[HSE06 hybrid DFT] CrPdP, slab model of the (10-10) surface, slab thickness of about 11 Å: average DOS within approximately ±0.2 eV of the Fermi level = 0.213 states/eV per atom, spin polarization near EF = 13.81 %, largest on-site spin moment = 3.570 μ_B
[HSE06 hybrid DFT] NbVC (space group C2/m, No. 12), (0 1 0) surface plane, 7.5 Å slab: average DOS within approximately ±0.2 eV of the Fermi level = 0.423 states/eV per atom
[HSE06 hybrid DFT] Zr2Co2Al (space group P4/mbm): average DOS within approximately ±0.2 eV of the Fermi level = 0.561 states/eV per atom
[optB86b-vdW] HfZrBi (space group I4mm, No. 107), (1 1 0) surface plane, 13.2 Å slab: average DOS within approximately ±0.2 eV of the Fermi level = 1.111 states/eV per atom
[rev-vdW-DF2] Hf3TiP4 (space group P3m1), (11-20) surface, 9.0 Å film: average DOS within approximately ±0.2 eV of the Fermi level = 0.540 states/eV per atom
[r²SCAN+rVV10] YHfSb (space group P4/nmm), (100) surface, 8.5 Å film: average DOS within approximately ±0.2 eV of the Fermi level = 1.022 states/eV per atom
[BLYP] Sr2Au2Sb (space group Immm), (010) surface, 9.9 Å film (remark: doubtful): average DOS within approximately ±0.2 eV of the Fermi level = 0.342 states/eV per atom
[HSE06 hybrid DFT] D019 Fe3Ga (space group P63/mmc), (10-10) surface, 13.2 Å film: average DOS within approximately ±0.2 eV of the Fermi level = 0.317 states/eV per atom, spin polarization near EF = -24.40 %, largest on-site spin moment = 3.048 μ_B
[DFT (PBEsol)] ZrV4Ru5 (space group P4/mmm, No. 123), (1 1 0) surface plane, 6.3 Å slab: average DOS within approximately ±0.2 eV of the Fermi level = 1.028 states/eV per atom
[r2SCAN meta-GGA] TiNb3C2N2 (space group I4/mmm, No. 139), (1 0 0) surface plane, 8.8 Å slab: average DOS within approximately ±0.2 eV of the Fermi level = 0.495 states/eV per atom
[HSE06 hybrid DFT] PtAuAgZn (space group P4mm, No. 99), (1 1 0) surface plane, 4.1 Å slab (remark: doubtful): average DOS within approximately ±0.2 eV of the Fermi level = 0.416 states/eV per atom
[SOGGA] Sc2Pd3Sn2 (space group R3m, No. 160), (11-20) surface plane, 11.3 Å slab: average DOS within approximately ±0.2 eV of the Fermi level = 0.677 states/eV per atom
[vdW-DF-cx] Sc5PtAu4 (space group P4/mmm, No. 123), (1 1 0) surface plane, 9.4 Å slab (remark: doubtful): average DOS within approximately ±0.2 eV of the Fermi level = 0.836 states/eV per atom
[DFT-LDA] Cr2As (space group P4/nmm, No. 129) (remark: doubtful): average DOS within approximately ±0.2 eV of the Fermi level = 0.820 states/eV per atom, spin polarization near EF = -35.15 %, largest on-site spin moment = 1.158 μ_B; vs experimental value: ordered moment 1.34 μB (Cu2Sb type, for Cr, M(II) site)
[HISS] NiAuAgIn2 (space group P3m1), (11-20) surface, 6.6 Å film: average DOS within approximately ±0.2 eV of the Fermi level = 0.465 states/eV per atom
[vdW-DF3-opt2] Rh5InAl4 (space group P4/mmm): average DOS within approximately ±0.2 eV of the Fermi level = 0.282 states/eV per atom
[GAM] PdNi2Sn4 (space group R-3m): average DOS within approximately ±0.2 eV of the Fermi level = 0.353 states/eV per atom
[HSE06 hybrid DFT] LaZn3Si (space group I4mm, No. 107): average DOS within approximately ±0.2 eV of the Fermi level = 0.221 states/eV per atom
[DFT (PBEsol)] CaMgPt2Al (space group I-4m2): average DOS within approximately ±0.2 eV of the Fermi level = 0.404 states/eV per atom
[DFT-LDA] GaAl2PAs2 (space group Immm, No. 71): average DOS within approximately ±0.2 eV of the Fermi level = 0.430 states/eV per atom
[mBEEF] Y2RhNiAl (space group Imm2), (100) surface, 8.2 Å film: average DOS within approximately ±0.2 eV of the Fermi level = 0.793 states/eV per atom
[DFT (PBEsol)] Ta5Mo3 (space group C2/m, No. 12), (0 1 0) surface plane, 6.4 Å slab: average DOS within approximately ±0.2 eV of the Fermi level = 1.229 states/eV per atom
[DFT (PBEsol)] Ta2WMo (space group P4/mmm, No. 123), (1 1 0) surface plane, 4.5 Å slab: average DOS within approximately ±0.2 eV of the Fermi level = 1.271 states/eV per atom
[DFT-LDA] TiMoCu (space group P4/nmm), (100) surface, 6.2 Å film: average DOS within approximately ±0.2 eV of the Fermi level = 1.190 states/eV per atom
[HSE06 hybrid DFT] HfTaAg (space group P4/nmm), (100) surface, 13.5 Å film: average DOS within approximately ±0.2 eV of the Fermi level = 0.749 states/eV per atom
[r2SCAN meta-GGA] HfPd2Ag (space group P4/mmm, No. 123), (1 1 0) surface plane, 9.6 Å slab: average DOS within approximately ±0.2 eV of the Fermi level = 0.402 states/eV per atom
[r2SCAN meta-GGA] V5MoFe4 (space group P4/mmm, No. 123) (remark: doubtful): average DOS within approximately ±0.2 eV of the Fermi level = 0.696 states/eV per atom, spin polarization near EF = 18.49 %, largest on-site spin moment = 2.624 μ_B
[HSE06 hybrid DFT] Ti5MoRu4 (space group P4/mmm, No. 123), (1 1 0) surface plane, 8.6 Å slab: average DOS within approximately ±0.2 eV of the Fermi level = 0.565 states/eV per atom
[DFT (PBEsol)] Zr2AlSi2, slab model of the (100) surface, ~8 Å thick, indexed on the ordered crystal's axes, outermost Al replaced by Ga: average DOS within approximately ±0.2 eV of the Fermi level = 0.548 states/eV per atom
[r2SCAN meta-GGA] Mg3ZnIn2 (space group P4/mmm, No. 123): average DOS within approximately ±0.2 eV of the Fermi level = 0.376 states/eV per atom
[BEEF-vdW] MgMnSi (space group P4/nmm, No. 129), (1 0 0) surface plane, 3.8 Å slab: average DOS within approximately ±0.2 eV of the Fermi level = 0.747 states/eV per atom, spin polarization near EF = -39.08 %, largest on-site spin moment = 2.825 μ_B
[DFT-LDA] WMoC (space group P-3m1, No. 164), (10-10) surface plane, 5.3 Å slab: average DOS within approximately ±0.2 eV of the Fermi level = 0.874 states/eV per atom